First-principles data

Formula; System; Method; Remark; Solute binding energy relative to a substitutional site in bulk Rh, negative if bound [eV]
W at the Σ9 (114)[1-10] symmetric tilt grain boundary in fcc Rh; substituting for Rh 3.4 Å from the boundary plane, one solute atom per 1.23 nm²; DFT-r2SCAN; this method missed its lab check; -0.10